DFT results

Crystal	Space group	System	Theory	Remark	Result
CsLiCd3O4	Cm	(010) surface, 7.5 Å film	DFT-HSE06	-	calculated E_g 2.43 eV
Nb3HfCN2(010) slab	Imm2, No. 44	slab thickness = 11.1 Å	DFT-PBEsol	-	surface energy σ 1.87 J/m^2
Pd4La2As3Te	C222, No. 21	-	DFT-r2SCAN	-	electronic density of states near the Fermi level (within about 0.4 eV) 0.449 states/eV per atom
AlNiRuNb(110) slab	F-43m, No. 216	slab thickness = 10.7 Å	SG4	-	surface energy σ 2.21 J/m^2
Ga2TlCs3O6	C2/m, No. 12	-	SevenNet-0 (machine-learned potential)	-	cell volume per atom 16.5 Å³ per atom
Co2CuSrF8(010) slab	Cmmm, No. 65	slab thickness = 10.8 Å	LDA (VWN)	-	maximum site-projected spin moment 2.659 μ_B
Sn3Co2(0001) slab	P6_3/mmc, No. 194	slab thickness = 18.9 Å	r2SCAN+rVV10	-	surface energy σ 1.02 J/m^2
Zr2AuZn	Fmmm	-	DFT-PBEsol	-	cell volume per atom 18.3 Å³ per atom
CrMgO3	R-3, No. 148	-	DFT-r2SCAN	-	calculated E_g 0.00 eV
ZnTa4C2P	P-6m2, No. 187	In_Zn, 1-in-4 replacement	DFT-HSE06	doubtful: it includes the strain energy of another functional's geometry	energy of substitution -0.24 eV
ordered Hf0.4Zr0.4Ti0.2N(110) slab	I4mm, No. 107	slab thickness = 4.5 Å	vdW-DF-cx	-	work function Φ 2.23 eV
Al4Zn4Ag3	P-1, No. 2	H_i^0, 33-site supercell	DFT-PBEsol	-	electronic density of states near the Fermi level (within about 0.4 eV) 0.291 states/eV per atom
IrZrP	P31m, No. 157	Ru_Ir, 1-in-9 replacement	DFT-HSE06	-	electronic density of states near the Fermi level (within about 0.4 eV) 0.338 states/eV per atom
BiMnNa	P4/nmm, No. 129	Sn_Bi, 1-in-8 replacement	DFT-PBEsol	-	cell length a 4.355 Å; lattice parameter c 7.653 Å; average distance from the dopant site to its 4 nearest neighbors 2.708 Å; ΔV_atom/V_atom -1.154 %
Y5PtZn4	P4/mmm	-	PET-OMat-S (machine-learned potential)	-	bulk modulus B_0 64 GPa
Mo2WZrS8	P3m1, No. 156	Bi_Zr, 1-in-4 replacement	rVV10	-	energy of substitution 5.27 eV